Calculated properties

amorphous GaZnO_x (Ga/Zn = 1/1), O atom (neighbours Ga at 1.90 Å (which has 3 O), Zn at 1.96 Å (4 O), Zn at 1.97 Å (4 O), Zn at 2.13 Å (3 O); 2.84 Å from the defect) at an O vacancy holding one H (charge 0; as H on metal; the missing O was bonded to 2 Ga and 2 Zn; nearest metals Ga at 1.6 Å, Ga at 1.7 Å, Zn at 2.1 Å, Zn at 2.4 Å and Zn at 2.9 Å)
functional: LAK on r²SCAN geometries
remark: a learned potential made the glass; this form is never the stable one in HSE06
net s spin on the atom (in its PAW sphere): 0.011 electrons
net p spin on the atom (in its PAW sphere): 0.073 electrons

amorphous InGaO_x (In/Ga = 1/1), O atom (bonded to 1 In and 2 Ga; 3.51 Å from the defect) at an O vacancy (charge 0; the missing O was bonded to 2 In and 1 Ga; nearest metals Ga at 1.7 Å, In at 1.9 Å, In at 2.0 Å, Ga at 3.7 Å and In at 3.7 Å)
functional: LAK on r²SCAN geometries
remark: such values missed their lab check; a learned potential made the glass; the structure isn't a minimum in HSE06
quadrupole coupling C_Q of ¹⁷O: 4.90 MHz

amorphous In-Ga oxide (In:Ga = 1:2), O atom (bonded to 2 In and 2 Ga at 1.95 to 2.28 Å), defect-free, quenched sample 2
functional: HSE06 on r²SCAN geometries
remark: such values missed their lab check; a learned potential made the glass
quadrupole coupling C_Q of ¹⁷O: -1.55 MHz

free-standing (011) slab of polar orthorhombic (Pca21) HfO2 with 8 cation layers, polar axis c, with 1 × (O replaced by NH) on each face per 37 Å² cell
functional: HSE06 on r²SCAN+rVV10 geometries
remark: not checked against measurements; it may have no barrier to the lower form; sensitive to the arrangement of H; only metastable; the k-mesh can miss a band edge
ionisation energy (polarization's positive face): 5.48 eV
ionisation energy (polarization's negative face): 6.85 eV
electron affinity (polarization's positive face): 1.32 eV
electron affinity (polarization's negative face): 2.69 eV
computed band gap (counting any surface states): 4.2 eV

otherwise H-covered 4H-SiC(0001) with bilayer steps, reaction CH3* + H* → CH2* + H2(g) (elimination from an adsorbed fragment; the group's H leaves with the other site's H) at an atom of a step's edge and the lower terrace's nearest (C-CH3 and Si-H), 2.62 nm² cell
functional: transition-state theory on rev-vdW-DF2//r²SCAN+rVV10
remark: not checked against measurements
log10 of the rate constant of crossing the barrier in s⁻¹ (1100 °C): 1.6
log10 of the rate constant of crossing the barrier in s⁻¹ (1350 °C): 3.4
log10 of the rate constant of crossing the barrier in s⁻¹ (1600 °C): 4.7

surface ring cyclo[C(CH3)(SiH3)CHCHCHCH] on Si-terminated PtSi(011) (in the setting with b < a < c)
functional: RPBE//rev-vdW-DF2
remark: the same calculation in rev-vdW-DF2 missed its lab check
adsorption energy (negative if bound): -0.44 eV
formation energy (against CH4(g), SiH4(g) and H2(g)): 7.07 eV

reaction Rh(C2H4)2(acac)(g) → Rh(s) + 17/4 C(s) + CO2(g) + 15/4 CH4(g), acac: acetylacetonate
functional: rev-vdW-DF2
remark: this method missed its lab check, putting depositions too far uphill
electronic reaction energy: -3.92 eV
reaction free energy with each gas at 1 bar (200 °C): -6.36 eV
reaction free energy with each gas at 1 bar (300 °C): -6.82 eV
reaction free energy with each gas at 1 bar (400 °C): -7.26 eV

(101) surface of α-cristobalite SiO2 with 4.9 chlorine atoms per square nanometer, etch step (*O)3SiCl + HF(g) + HF(g) → (*O)3SiF + HCl(g) + HF(g) (HF replacing Cl, with a second HF as the proton's relay), 1.63 nm² cell
functional: r²SCAN+rVV10
remark: not checked against measurements
co-adsorption energy of both molecules before reaction (negative if bound): -0.67 eV
reaction energy (from the separated reactants to the separated products): -0.55 eV
reaction energy (from the separated reactants to the adsorbed products, before desorption): -1.08 eV
desorption energy of both gaseous products: 0.53 eV

gaseous RuBr4⁻, quartet, anion of: ruthenium tetrabromide
functional: ωB97X-D3(BJ)
remark: a ground state's spin is unsure
Ru-Br distance (center to ligand): 2.417 Å
smallest Br-Ru-Br angle: 92 degrees
largest Br-Ru-Br angle: 161 degrees

AlN (wurtzite), Hf content 6.25% of cation sites, compensating cation vacancies 2.08% of cation sites, (0001) film at -2% biaxial strain, one quasi-random Al44Hf3N48 cell
functional: GGA-PBEsol
remark: not checked against measurements
longitudinal sound speed along c at open circuit: 9.72 km/s

tetragonal (P42/nmc) ZrO2 with Gd on 6.25% of the cation sites, Ti on 3.12% of the cation sites and compensating vacancies on 1.56% of the O sites, stress-free, one quasi-random Zr29Gd2TiO63 cell
functional: HSE
remark: not checked against measurements
mean optical permittivity: 4.70

gas-phase ion-pair formation e⁻ + ZnCl(NEt2) → Zn(NEt2)⁺ + Cl⁻ + e⁻
functional: PBE0-D3(BJ)//ωB97X-D3(BJ)
remark: not checked against measurements
thermochemical threshold energy at 0 K: 8.05 eV

bare a-InGaZnO4, Cl atom (bonded to Hf, and to In of the surface) of intact adsorbed HfCl4, coverage 0.86 per nm²
functional: r²SCAN on r²SCAN+rVV10 geometries
remark: one small patch, and a learned potential made the glass
Bader charge of Cl (ground state): -0.65 e
Bader charge of Cl (with the core hole, counting its charge): 0.03 e
adsorbate's gain of Bader electrons with the core hole (which overstates the charge transfer): 0.22

loss of one H atom from adsorbed CH3C(CH3)OH to the Ni(111) surface, leaving CH3C(CH2)OH* and H*
functional: harmonic transition-state theory on r²SCAN+rVV10//rev-vdW-DF2
remark: the same calculation in rev-vdW-DF2 missed its lab check on barriers
log10 of the forward rate constant in s⁻¹ (200 °C): 7.7
log10 of the forward rate constant in s⁻¹ (300 °C): 8.7
log10 of the forward rate constant in s⁻¹ (400 °C): 9.3
log10 of the backward rate constant in s⁻¹ (300 °C, per site at unit coverages): 4.0

amorphous multicomponent oxide with In, Ga and Zn cations in a mole ratio of 3:1:2, Zn atom (bonded to 4 O at 1.93 to 2.06 Å), defect-free, quenched sample 3
functional: LAK on r²SCAN geometries
remark: such values missed their lab check; a learned potential made the glass
quadrupole coupling C_Q of ⁶⁷Zn: 29.3 MHz

aqueous cleavage of the Zn-O bond of Zn(OH)(H2O)2-OSn(OH)3 (a cluster model of an oxide of In, Ga, Zn or Sn, such as IGZO or ITO) by acid hydrolysis with H3O⁺, 3 further explicit waters, etchant at 1 mol/L, hydrolysis
functional: ωB97M-V/SMD//B3LYP-D4
remark: this method missed its lab check; includes the metal's uptake of water; the metal may hold too few waters; forms with a further bridge, which can be much lower, were left out
electronic energy of the transition state relative to the separated reactants (Zn-O breaks): -183.5 kJ/mol
electronic energy of the product complex relative to the separated reactants: -185.8 kJ/mol

amorphous multicomponent oxide with In, Ga and Zn cations in a mole ratio of 1:1:4, O atom (bonded to 1 In and 3 Zn; 3.09 Å from the defect) at an O vacancy holding one H (charge +1; as H on metal; the missing O was bonded to 4 Zn; nearest metals Zn at 2.0 Å, Zn at 2.0 Å, Zn at 2.0 Å, Zn at 3.0 Å and Zn at 3.4 Å)
functional: r²SCAN
remark: not checked against measurements; a learned potential made the glass; without the cell's charged background, about 0.2 eV higher per unit of positive charge; with the core hole its sign may differ
initial-state O 1s binding-energy shift (relative to its element's mean in the defect-free film): -0.24 eV
initial-state O 1s binding-energy shift (relative to the same atom without the defect): -0.02 eV

amorphous multicomponent oxide with In, Ga and Zn cations in a mole ratio of 2:3:1, Ga atom (bonded to 5 O at 1.86 to 2.13 Å), defect-free, quenched sample 1
functional: LAK on r²SCAN geometries
remark: such values missed their lab check; a learned potential made the glass
quadrupole coupling C_Q of ⁷¹Ga: -21.3 MHz

gaseous Os(OH)4, name: tetrahydroxoosmium
functional: PBE0-D3(BJ)//ωB97X-D3(BJ)
remark: a ground state's spin is unsure
electronic energy of the singlet relative to the triplet: 0.03 eV
electronic energy of the quintet relative to the triplet: 0.02 eV

reaction Ru(MeCp)2(g) + 32/3 H2(g) → Ru(s) + 19/6 C2H4(g) + 17/3 CH4(g)
functional: CCSD(T) with measured sublimation enthalpies
reaction enthalpy at 298 K: -4.32 eV

amorphous TiO2 with 4.1 OH/nm², reaction Mo(NtBu)2(NMe2)2 → Mo(NtBu)2(NMe2)* + NMe2* (Mo(NtBu)2(NMe2)2 = bis(tert-butylimido)bis(dimethylamido)molybdenum), 1.46 nm² cell
functional: optB88-vdW//r²SCAN+rVV10
remark: not checked against measurements; one patch of a glass that a learned potential made
reaction energy (from the separated reactants to the adsorbed products): -1.66 eV

free pair of neutral beryllium and rubidium atoms, lowest electronic state found, spin-unrestricted
functional: scalar-relativistic r²SCAN
net number of unpaired spins (1.4 Å apart): 3
net number of unpaired spins (1.5 Å apart): 3
net number of unpaired spins (1.6 Å apart): 3
net number of unpaired spins (1.8 Å apart): 3
net number of unpaired spins (2 Å apart): 1
net number of unpaired spins (2.2 Å apart): 1

I–F bond in gas-phase IF
functional: r²SCAN-D4//ωB97X-D3(BJ)
remark: not checked against measurements
bond dissociation energy at 0 K: 2.69 eV

(Sb, N) co-doped anatase TiO2 (1 Sb_Ti + 1 N_O in 8 f.u.), lowest arrangement found, stress-free, space group Cm, the ideal anatase cell's axes a ≤ b
functional: LDA
remark: not checked against measurements; includes local shifts around the defects
mean polar displacement of Ti along a: 0.000 Å
mean polar displacement of Ti along b: 0.002 Å
mean polar displacement of Ti along c: 0.016 Å
ionic polarization from formal charges: 2.7 μC/cm²